DFT results

| crystal | space group | method | result |
|---|---|---|---|
| La2Y2Mg | #12 | r2SCAN meta-GGA | imaginary dielectric function ε_2 (interband only) at 3 eV 8.4; imaginary dielectric function ε_2 (interband only) at 5 eV 3.3 |
| Rh2IrS6 | #12 | r2SCAN meta-GGA | imaginary dielectric function ε_2 (interband only) at 3 eV 17; imaginary dielectric function ε_2 (interband only) at 5 eV 10 |
| CaYRhGe2 | #12 | r2SCAN meta-GGA | imaginary dielectric function ε_2 (interband only) at 0.5 eV 20; imaginary dielectric function ε_2 (interband only) at 0.75 eV 21; imaginary dielectric function ε_2 (interband only) at 1 eV 22; imaginary dielectric function ε_2 (interband only) at 1.25 eV 19; imaginary dielectric function ε_2 (interband only) at 1.5 eV 18; imaginary dielectric function ε_2 (interband only) at 2 eV 16 |
| V4Mo3Pt | #123 | r2SCAN meta-GGA | imaginary dielectric function ε_2 (interband only) at 3 eV 23; imaginary dielectric function ε_2 (interband only) at 5 eV 11 |
| TiPdPtZn | #216 | r2SCAN meta-GGA | imaginary dielectric function ε_2 (interband only) at 0.5 eV 93; imaginary dielectric function ε_2 (interband only) at 0.75 eV 87; imaginary dielectric function ε_2 (interband only) at 1 eV 23; imaginary dielectric function ε_2 (interband only) at 1.25 eV 21; imaginary dielectric function ε_2 (interband only) at 1.5 eV 18; imaginary dielectric function ε_2 (interband only) at 2 eV 12 |
| Sc3Hf4TiN8 | #166 | r2SCAN meta-GGA | imaginary dielectric function ε_2 (interband only) at 0.5 eV 73; imaginary dielectric function ε_2 (interband only) at 0.75 eV 21; imaginary dielectric function ε_2 (interband only) at 1 eV 8.6; imaginary dielectric function ε_2 (interband only) at 1.25 eV 5.0; imaginary dielectric function ε_2 (interband only) at 1.5 eV 2.8; imaginary dielectric function ε_2 (interband only) at 2 eV 1.2 |
| CaRh4Sb2 | #136 | r2SCAN meta-GGA | imaginary dielectric function ε_2 (interband only) at 3 eV 11; imaginary dielectric function ε_2 (interband only) at 5 eV 5.6 |
| CrPt2Zn | #139 | r2SCAN meta-GGA | imaginary dielectric function ε_2 (interband only) at 3 eV 15; imaginary dielectric function ε_2 (interband only) at 5 eV 6.8 |
| BaPtZn2Ga | Imm2 | r2SCAN meta-GGA | imaginary dielectric function ε_2 (interband only) at 3 eV 7.9; imaginary dielectric function ε_2 (interband only) at 5 eV 4.1 |
| Ag2Zn2Ga | #127 | r2SCAN meta-GGA | imaginary dielectric function ε_2 (interband only) at 0.5 eV 99; imaginary dielectric function ε_2 (interband only) at 0.75 eV 75; imaginary dielectric function ε_2 (interband only) at 1 eV 85; imaginary dielectric function ε_2 (interband only) at 1.25 eV 61; imaginary dielectric function ε_2 (interband only) at 1.5 eV 42; imaginary dielectric function ε_2 (interband only) at 2 eV 17 |
| Zr4C3As | #194 | r2SCAN meta-GGA | imaginary dielectric function ε_2 (interband only) at 3 eV 13; imaginary dielectric function ε_2 (interband only) at 5 eV 9.2 |
| Nb12RuAl3 | Pmmm | r2SCAN meta-GGA | imaginary dielectric function ε_2 (interband only) at 3 eV 19; imaginary dielectric function ε_2 (interband only) at 5 eV 11 |
| DyTiGe | #129 | r2SCAN meta-GGA | imaginary dielectric function ε_2 (interband only) at 3 eV 12; imaginary dielectric function ε_2 (interband only) at 5 eV 8.2 |
| ScNb6Sn6 | P6/mmm | r2SCAN meta-GGA | imaginary dielectric function ε_2 (interband only) at 3 eV 15; imaginary dielectric function ε_2 (interband only) at 5 eV 14 |
| Sc3Ru2Si4 | C2/m | r2SCAN meta-GGA | imaginary dielectric function ε_2 (interband only) at 0.5 eV 47; imaginary dielectric function ε_2 (interband only) at 0.75 eV 41; imaginary dielectric function ε_2 (interband only) at 1 eV 30; imaginary dielectric function ε_2 (interband only) at 1.25 eV 27; imaginary dielectric function ε_2 (interband only) at 1.5 eV 22; imaginary dielectric function ε_2 (interband only) at 2 eV 17 |
| Zr4RhZn3 | #123 | r2SCAN meta-GGA | imaginary dielectric function ε_2 (interband only) at 3 eV 12; imaginary dielectric function ε_2 (interband only) at 5 eV 8.1 |
| Ir6InB5 | #12 | r2SCAN meta-GGA | imaginary dielectric function ε_2 (interband only) at 3 eV 15; imaginary dielectric function ε_2 (interband only) at 5 eV 11 |
| La4Mg | #139 | r2SCAN meta-GGA | imaginary dielectric function ε_2 (interband only) at 0.5 eV 63; imaginary dielectric function ε_2 (interband only) at 0.75 eV 48; imaginary dielectric function ε_2 (interband only) at 1 eV 48; imaginary dielectric function ε_2 (interband only) at 1.25 eV 40; imaginary dielectric function ε_2 (interband only) at 1.5 eV 32; imaginary dielectric function ε_2 (interband only) at 2 eV 21 |
| Zr6ZnIn | Pm-3 | r2SCAN meta-GGA | imaginary dielectric function ε_2 (interband only) at 0.5 eV 118; imaginary dielectric function ε_2 (interband only) at 0.75 eV 85; imaginary dielectric function ε_2 (interband only) at 1 eV 56; imaginary dielectric function ε_2 (interband only) at 1.25 eV 51; imaginary dielectric function ε_2 (interband only) at 1.5 eV 33; imaginary dielectric function ε_2 (interband only) at 2 eV 23 |
| TiNb6Mo2 | #12 | r2SCAN meta-GGA | imaginary dielectric function ε_2 (interband only) at 3 eV 19; imaginary dielectric function ε_2 (interband only) at 5 eV 18 |
| La2MgGa4Al3 | #115 | r2SCAN meta-GGA | imaginary dielectric function ε_2 (interband only) at 0.5 eV 64; imaginary dielectric function ε_2 (interband only) at 0.75 eV 53; imaginary dielectric function ε_2 (interband only) at 1 eV 38; imaginary dielectric function ε_2 (interband only) at 1.25 eV 30; imaginary dielectric function ε_2 (interband only) at 1.5 eV 30; imaginary dielectric function ε_2 (interband only) at 2 eV 30 |
| CaCo3Ga2 | #191 | r2SCAN meta-GGA | imaginary dielectric function ε_2 (interband only) at 0.5 eV 42; imaginary dielectric function ε_2 (interband only) at 0.75 eV 44; imaginary dielectric function ε_2 (interband only) at 1 eV 38; imaginary dielectric function ε_2 (interband only) at 1.25 eV 28; imaginary dielectric function ε_2 (interband only) at 1.5 eV 25; imaginary dielectric function ε_2 (interband only) at 2 eV 18 |
| Sc2HfTi3N6 | #12 | r2SCAN meta-GGA | imaginary dielectric function ε_2 (interband only) at 0.5 eV 46; imaginary dielectric function ε_2 (interband only) at 0.75 eV 15; imaginary dielectric function ε_2 (interband only) at 1 eV 19; imaginary dielectric function ε_2 (interband only) at 1.25 eV 7.7; imaginary dielectric function ε_2 (interband only) at 1.5 eV 4.7; imaginary dielectric function ε_2 (interband only) at 2 eV 2.6 |
| Nb9Mo7 | #221 | r2SCAN meta-GGA | imaginary dielectric function ε_2 (interband only) at 0.5 eV 61; imaginary dielectric function ε_2 (interband only) at 0.75 eV 32; imaginary dielectric function ε_2 (interband only) at 1 eV 27; imaginary dielectric function ε_2 (interband only) at 1.25 eV 27; imaginary dielectric function ε_2 (interband only) at 1.5 eV 26; imaginary dielectric function ε_2 (interband only) at 2 eV 20 |
| Ba2SrSbN | P4/mmm | r2SCAN+rVV10 | imaginary dielectric function ε_2 (interband only) at 0.5 eV 0.76; imaginary dielectric function ε_2 (interband only) at 0.75 eV 0.63; imaginary dielectric function ε_2 (interband only) at 1 eV 1.6; imaginary dielectric function ε_2 (interband only) at 1.25 eV 2.6; imaginary dielectric function ε_2 (interband only) at 1.5 eV 3.8; imaginary dielectric function ε_2 (interband only) at 2 eV 5.1 |
| Ba2PdGe2 | #12 | r2SCAN meta-GGA | imaginary dielectric function ε_2 (interband only) at 3 eV 8.7; imaginary dielectric function ε_2 (interband only) at 5 eV 5.4 |
| MnNiIr2 | #123 | r2SCAN meta-GGA | imaginary dielectric function ε_2 (interband only) at 3 eV 24; imaginary dielectric function ε_2 (interband only) at 5 eV 6.0 |
| In2Ga2Al | P4/mbm | r2SCAN meta-GGA | imaginary dielectric function ε_2 (interband only) at 3 eV 6.5; imaginary dielectric function ε_2 (interband only) at 5 eV 1.3 |
| Pd7GaP2Te2 | #139 | r2SCAN meta-GGA | imaginary dielectric function ε_2 (interband only) at 3 eV 8.9; imaginary dielectric function ε_2 (interband only) at 5 eV 4.8 |
| Pt4Si | #87 | r2SCAN meta-GGA | imaginary dielectric function ε_2 (interband only) at 0.5 eV 77; imaginary dielectric function ε_2 (interband only) at 0.75 eV 41; imaginary dielectric function ε_2 (interband only) at 1 eV 35; imaginary dielectric function ε_2 (interband only) at 1.25 eV 28; imaginary dielectric function ε_2 (interband only) at 1.5 eV 23; imaginary dielectric function ε_2 (interband only) at 2 eV 16 |
| Mg3Al | P63/mmc | r2SCAN meta-GGA | imaginary dielectric function ε_2 (interband only) at 0.5 eV 109; imaginary dielectric function ε_2 (interband only) at 0.75 eV 95; imaginary dielectric function ε_2 (interband only) at 1 eV 81; imaginary dielectric function ε_2 (interband only) at 1.25 eV 41; imaginary dielectric function ε_2 (interband only) at 1.5 eV 33; imaginary dielectric function ε_2 (interband only) at 2 eV 18 |
| HfZrRu2 | P4/mmm | r2SCAN meta-GGA | imaginary dielectric function ε_2 (interband only) at 3 eV 19; imaginary dielectric function ε_2 (interband only) at 5 eV 16 |